{"compound": "HfZnGa2", "space_group": "P4/mmm", "method": "DFT (PBEsol)", "elastic constant C13 [GPa]": 73.54, "elastic constant C33 [GPa]": 220.4, "elastic constant C44 [GPa]": 68.46, "Poisson's ratio (Voigt–Reuss–Hill average)": 0.254, "longitudinal sound speed in the polycrystalline material [km/s]": 4.610, "transverse sound velocity vt of the polycrystalline aggregate [km/s]": 2.647}
{"compound": "monoclinic AgNi2S4", "space_group": "P2/m", "method": "r2SCAN meta-GGA", "N(E) within ~0.4 eV of EF [states/eV per atom]": 0.340}
{"compound": "tetragonal Au2Lu3Pt", "space_group": "P4/mmm", "method": "DFT (PBEsol)", "formation energy per atom [eV per atom]": -0.98}
{"compound": "rhombohedral BeCu4S5", "space_group": "R3m", "system": "(11-20) in-plane biaxial strain of +1%", "method": "DFT (PBEsol)", "N(E) within ~0.2 eV of EF [states/eV per atom]": 0.625, "strain-induced change in total energy [meV/atom]": 1.243, "average in-plane stress (tensile positive) [GPa]": 1.302}